Calculated properties

Task: estimate the r2SCAN ΔSCF result for a Ga atom (neighbours O at 1.80, 1.81, 1.84 and 1.95 Å; nearest metal Zn at 3.06 Å; 2.32 Å from the defect) at interstitial H (charge +1; as a hydroxyl; nearest metals Ga at 2.3 Å, Zn at 2.6 Å, Zn at 2.9 Å, Zn at 3.6 Å and Zn at 3.6 Å) in a-InGaZnO4 at a low density of 5.53 g/cm³ (remark: not checked against measurements; a learned potential made the glass; includes a lasting rearrangement of the glass; without the cell's charged background, about 0.2 eV higher per unit of positive charge).
Answer: Ga 2p core-level shift (CLS) from the mean Ga binding energy in the pristine film -0.06 eV